DFT results

formula & symmetry & system & method & remark & substitutional energy [eV] \\
\hline
tetragonal PdRuLaSi$_{2}$ & I-4m2, #119 & yttrium replacing lanthanum ($\mathrm{Y_{La}}$), substituted fraction x = 1/9 & DFT-HSE06 & - & -0.2 \\
trigonal Nb$_{2}$HfC$_{3}$ & P-3m1, #164 & titanium replacing niobium ($\mathrm{Ti_{Nb}}$), substituted fraction x = 1/8 & PET-MAD-S 1.6 (machine-learned potential) & - & -0.7 \\
tetragonal In$_{5}$RhCe & P4/mmm, #123 & gold replacing rhodium ($\mathrm{Au_{Rh}}$), substituted fraction x = 1/4 & DFT-r2SCAN & doubtful: it includes the strain energy of another functional's geometry & 0.9 \\
trigonal Fe$_{8}$Mo$_{3}$Sc & P3m1, #156 & vanadium replacing molybdenum (next to 12 Fe and 4 Mo), substituted fraction x = 1/9 & DFT-r2SCAN & doubtful & -0.1 \\
orthorhombic PtTiSi$_{2}$ & Pmn2$_{1}$, #31 & gallium replacing silicon ($\mathrm{Ga_{Si}}$) (next to 4 Pt, 3 Si and 3 Ti), substituted fraction x = 1/16 & DFT-r2SCAN & - & -0.4 \\
orthorhombic Ga$_{4}$Cu$_{3}$PdY$_{2}$ & C222, #21 & zinc replacing gallium ($\mathrm{Zn_{Ga}}$) (site 3 of 3), substituted fraction x = 1/12 & DFT-r2SCAN & - & 0.6 \\
orthorhombic AgNiRu$_{2}$ & Cmmm, #65 & indium replacing ruthenium ($\mathrm{In_{Ru}}$), substituted fraction x = 1/18 & r2SCAN+SOC & doubtful: it includes the strain energy of another functional's geometry & -1.3 \\
monoclinic In$_{3}$Zn$_{8}$La$_{3}$ & C2/m, #12 & cadmium replacing indium ($\mathrm{Cd_{In}}$) (8-fold site), substituted fraction x = 1/6 & DFT-r2SCAN & - & 0.2 \\
trigonal Nb$_{3}$TiC$_{2}$P$_{2}$ & P3m1, #156 & selenium replacing phosphorus ($\mathrm{Se_{P}}$) (next to 3 Nb and 3 Ti), substituted fraction x = 1/8 & DFT-r2SCAN & - & 0.2 \\
tetragonal ordered ZnS$_{0.2}$Se$_{0.4}$Te$_{0.4}$ & I-4m2, #119 & aluminum replacing zinc ($\mathrm{Al_{Zn}}$) (next to 4 Te), substituted fraction x = 1/15 & PET-OMat-S (machine-learned potential) & - & 0.6 \\
TiW6 & R-3m & Hf substituting for Ti, 1 in 4 & r2SCAN+SOC & doubtful: it includes the strain energy of another functional's geometry & 0.6 \\
In2Al2PAs3 & Amm2 & Sn substituting for As (site 1 of 2), 1 in 12 & r2SCAN+D3(BJ)-ATM & - & 2.2 \\
orthorhombic TiNaCsO$_{3}$ & Cmcm, #63 & sulfur replacing oxygen ($\mathrm{S_{O}}$) (6-fold site), substituted fraction x = 1/18 & DFT-HSE06 & - & 2.5 \\
triclinic In$_{2}$ZnCu$_{2}$S$_{5}$ & P1, #1 & thallium replacing indium ($\mathrm{Tl_{In}}$) (site 1 of 2), substituted fraction x = 1/8 & DFT-PBEsol & - & 1.1 \\
tetragonal CuAg$_{2}$PTe$_{4}$ & I-4, #82 & gold replacing silver ($\mathrm{Au_{Ag}}$) (site 2 of 2), substituted fraction x = 1/8 & r2SCAN+D3(BJ) & - & 0.2 \\
hexagonal CuHf$_{5}$Sb$_{3}$ & P6$_{3}$/mcm, #193 & silicon replacing antimony ($\mathrm{Si_{Sb}}$), substituted fraction x = 1/12 & BEEF-vdW & doubtful: it includes the strain energy of another functional's geometry & -0.4 \\